Relaxed structures from a DFT study of the etch step (*Ge)GeCl3 → *GeCl + GeCl2(g) (GeCl2 leaving; once the site has reacted with 2 HCl) on Ge(111), with one H on each top Ge atom

They can include metastable forms, forms that only their symmetry keeps from distorting, and reference structures, such as a clean host or a free molecule. Many lattices were held, and may come from another functional. Learned potentials proposed many of the starting structures, and made any amorphous part.

A slab (3 Cl, 54 Ge and 19 H atoms), relaxed in r2SCAN+rVV10 with the first 27 atoms held:
76
Lattice="11.9997 0 0 -5.9999 10.3921 0 0 0 27.5" pbc="T T F"
H 0 0 6
H 4 0 6
H 8 0 6
H -2 3.464 6
H 2 3.464 6
H 6 3.464 6
H -4 6.928 6
H 0 6.928 6
H 4 6.928 6
Ge 0 0 7.541
Ge 4 0 7.541
Ge 8 0 7.541
Ge -2 3.464 7.541
Ge 2 3.464 7.541
Ge 6 3.464 7.541
Ge -4 6.928 7.541
Ge 0 6.928 7.541
Ge 4 6.928 7.541
Ge 0 2.309 8.358
Ge 4 2.309 8.358
Ge 8 2.309 8.358
Ge -2 5.773 8.358
Ge 2 5.773 8.358
Ge 6 5.773 8.358
Ge -4 9.237 8.358
Ge 0 9.237 8.358
Ge 4 9.237 8.358
Ge -0.001 2.296 10.791
Ge 8.013 2.305 10.793
Ge 3.998 2.367 10.832
Ge -1.998 5.749 10.796
Ge 1.992 5.775 10.815
Ge 6.008 5.77 10.822
Ge -3.975 9.229 10.768
Ge -0.022 9.244 10.755
Ge 4.007 9.226 10.793
Ge 1.965 8.101 11.549
Ge 2.012 1.139 11.568
Ge 10.007 1.135 11.622
Ge 5.996 1.155 11.554
Ge 0.002 4.596 11.628
Ge 8.003 4.601 11.649
Ge -1.984 8.06 11.585
Ge 6.038 8.086 11.59
Ge 3.997 4.698 11.78
Ge 1.997 1.021 13.982
Ge 6.01 1.066 13.964
Ge -1.935 8.015 14.011
Ge 6.16 8.034 14.015
Ge 1.926 8.068 13.958
Ge 10.015 1.086 14.067
Ge 0.009 4.549 14.072
Ge 8.02 4.558 14.101
Ge 3.989 4.451 14.345
H 3.206 7.274 14.261
H 4.957 7.16 14.422
Ge -3.888 6.878 14.848
Ge 0.03 6.862 14.839
Ge -1.977 10.32 14.793
Ge 1.995 10.336 14.808
Ge 6.007 10.301 14.848
Ge 1.921 3.264 14.876
Ge 6.076 3.298 14.894
Ge 10.019 3.388 14.871
H -1.965 10.352 16.341
H 1.898 10.369 16.348
H 1.786 3.073 16.396
H 6.165 3.065 16.415
H 10.033 3.391 16.418
H 0.036 6.926 16.382
H -3.813 6.979 16.382
H -5.913 10.338 16.39
Ge 4.028 5.939 16.504
Cl 3.751 8.077 16.892
Cl 5.935 5.644 17.521
Cl 2.591 5.135 17.931

A slab (3 Cl, 54 Ge and 19 H atoms), relaxed in r2SCAN+rVV10 with the first 27 atoms held:
76
Lattice="11.9997 0 0 -5.9999 10.3921 0 0 0 27.5" pbc="T T F"
H 0 0 6
H 4 0 6
H 8 0 6
H -2 3.464 6
H 2 3.464 6
H 6 3.464 6
H -4 6.928 6
H 0 6.928 6
H 4 6.928 6
Ge 0 0 7.541
Ge 4 0 7.541
Ge 8 0 7.541
Ge -2 3.464 7.541
Ge 2 3.464 7.541
Ge 6 3.464 7.541
Ge -4 6.928 7.541
Ge 0 6.928 7.541
Ge 4 6.928 7.541
Ge 0 2.309 8.358
Ge 4 2.309 8.358
Ge 8 2.309 8.358
Ge -2 5.773 8.358
Ge 2 5.773 8.358
Ge 6 5.773 8.358
Ge -4 9.237 8.358
Ge 0 9.237 8.358
Ge 4 9.237 8.358
Ge -0.01 2.299 10.796
Ge 8.01 2.29 10.793
Ge 4.019 2.355 10.825
Ge -2.002 5.755 10.795
Ge 1.993 5.768 10.813
Ge 6.037 5.803 10.807
Ge -0.018 9.215 10.772
Ge 3.997 9.226 10.795
Ge -3.97 9.262 10.765
Ge 6.006 1.123 11.571
Ge 10.001 1.13 11.64
Ge 2.017 1.174 11.586
Ge -0.004 4.598 11.629
Ge 8.005 4.592 11.626
Ge -2.016 8.062 11.601
Ge 1.977 8.077 11.6
Ge 6.044 8.126 11.573
Ge 4.031 4.703 11.704
Ge 6.053 0.938 13.983
Ge 2.017 1.112 14.01
Ge -2.111 8.005 14.035
Ge 1.858 7.985 14.028
Ge 6.048 8.128 13.99
Ge 10.003 1.078 14.091
Ge 7.982 4.543 14.07
Ge -0.038 4.567 14.073
Ge 4.06 4.282 14.192
H 4.69 7.514 14.323
H 3.023 7.085 14.467
Ge 6.117 3.177 14.846
Ge -0.135 6.875 14.838
Ge -2.006 10.313 14.811
Ge 1.93 3.373 14.892
Ge 9.979 3.389 14.871
Ge 7.906 6.852 14.859
Ge 2.036 10.243 14.868
Ge -5.952 10.381 14.851
Cl 4.478 5.654 16.044
H 0.15 0.022 16.387
H 6.127 3.119 16.389
H 1.943 3.321 16.437
H 9.987 3.413 16.418
H -0.161 6.906 16.382
H 7.931 6.899 16.402
H -1.987 10.348 16.359
H 1.911 10.302 16.404
Ge 2.802 6.939 17.596
Cl 4.233 8.667 17.587
Cl 3.558 5.852 19.358

A slab (1 Cl, 53 Ge and 19 H atoms), relaxed in r2SCAN+rVV10 with the first 27 atoms held:
73
Lattice="11.9997 0 0 -5.9999 10.3921 0 0 0 27.5" pbc="T T F"
H 0 0 6
H 4 0 6
H 8 0 6
H -2 3.464 6
H 2 3.464 6
H 6 3.464 6
H -4 6.928 6
H 0 6.928 6
H 4 6.928 6
Ge 0 0 7.541
Ge 4 0 7.541
Ge 8 0 7.541
Ge -2 3.464 7.541
Ge 2 3.464 7.541
Ge 6 3.464 7.541
Ge -4 6.928 7.541
Ge 0 6.928 7.541
Ge 4 6.928 7.541
Ge 0 2.309 8.358
Ge 4 2.309 8.358
Ge 8 2.309 8.358
Ge -2 5.773 8.358
Ge 2 5.773 8.358
Ge 6 5.773 8.358
Ge -4 9.237 8.358
Ge 0 9.237 8.358
Ge 4 9.237 8.358
Ge 0 2.301 10.792
Ge 8.002 2.3 10.793
Ge 4.005 2.375 10.84
Ge -1.998 5.76 10.795
Ge 1.999 5.781 10.81
Ge 6.012 5.788 10.808
Ge -0.022 9.242 10.772
Ge 4.006 9.23 10.789
Ge -3.962 9.252 10.769
Ge 5.995 1.15 11.593
Ge 10.002 1.141 11.611
Ge 2.014 1.16 11.594
Ge 0.005 4.605 11.615
Ge 8.002 4.604 11.617
Ge -1.995 8.063 11.617
Ge 1.972 8.101 11.566
Ge 6.047 8.11 11.561
Ge 4.01 4.712 11.761
Ge 6.027 1.031 14.022
Ge 1.987 1.055 14.024
Ge 1.899 8.051 13.979
Ge 6.092 8.069 13.972
Ge 10.002 1.097 14.054
Ge -0.004 4.564 14.056
Ge 8.003 4.558 14.059
Ge -2.015 8.009 14.06
Ge 4.016 4.352 14.294
H 3.139 7.269 14.402
H 4.817 7.322 14.356
Ge 10.003 3.403 14.844
Ge -0.023 6.869 14.839
Ge 7.995 6.864 14.844
Ge -1.999 10.321 14.827
Ge 2.018 10.303 14.831
Ge 5.996 10.321 14.83
Ge 1.915 3.308 14.885
Ge 6.1 3.278 14.884
Cl 4.051 5.724 16.086
H 6.166 3.228 16.428
H 1.855 3.258 16.428
H 10.008 3.413 16.394
H 0.004 6.899 16.385
H 7.982 6.897 16.39
H 1.99 10.311 16.378
H 6.025 10.323 16.378
H -1.995 10.351 16.376
